DFT results

We ran DFT (r2SCAN) on HfZr2S6 (P-3m1) and found that its theoretical direct gap Eg,dir is 0.558 eV.
When AuAlClBr₃ (P1) is calculated with rVV10, the lowest zone-center optical phonon frequency (negative if imaginary) is 38.08 cm^-1.
When a (110) surface slab of HfTiMnRh (about 9 Å thick, with Co for the outermost Mn) is calculated with DFT (r2SCAN) (remark: doubtful: a missing or small moment may come from starting with too little spin, or none), the density of states within about 0.2 eV of the Fermi energy is 0.391 states/eV per atom.
We ran DFT (r2SCAN) on substitutional Fe on the Mn site in quadruple perovskite CaCu₃Mn₄O₁₂ (Im3̄) (25% Fe) and found that its cell length a is 7.250 Å, its ⟨d⟩ from the doped site to its 6 NNs is 1.974 Å and its atomic volume change ΔΩ/Ω0 is 1.456 %.
We ran PET-OMat-S (machine-learned potential) on the (010) surface of Sr4Cu2Al3 (C2/m) (8.0 Å film) and found that its surface energy γ is 0.62 J/m².
We ran hybrid DFT (HSE06) on a neutral Bi-on-Br antisite in a sheet of BiSeBr (36-atom cell, from the pure elements) and found that its E_form is 2.83 eV.
When Cd2SnGeAs4 (P-42m) is calculated with PET-OMAD-S (machine-learned potential), the energy relative to the composition-weighted average of CdGeAs₂ and CdSnAs₂ in their P4̄m2 forms is 0.870 meV atom⁻¹.
When substitutional Ga on the Zn site in Ba₃Au₂Zn₂P₄ (P3̄m1) (1 in 8) is calculated with DFT (PBEsol), the density of states within about 0.4 eV of the Fermi energy is 0.248 states/eV per atom.
We ran MACE-MPA-0 (machine-learned potential) on Co₄PtNi₃ (R3m) and found that its c44 is 77.81 GPa, its Hill-averaged Poisson ratio is 0.296, its longitudinal acoustic velocity (polycrystalline average) is 5.556 km/s, its shear sound speed (polycrystalline) is 2.992 km/s and its Debye temperature ΘD from the average sound velocity is 436.4 K.
When substitutional Tl on the In site in TaRu₂In (P4/mmm) (1 in 8) is calculated with DFT (PBEsol), the substitution energy E_sub is 1.14 eV.
We ran HISS on the (010) facet of HfTiMo₂N₄ (C2/m) (7.2 Å film) and found that its work function Φ is 3.16 eV.
When Cd₂HgSe₂Te (Cm) is calculated with Stillinger-Weber (force field), the volume is 29.8 Å³ per atom.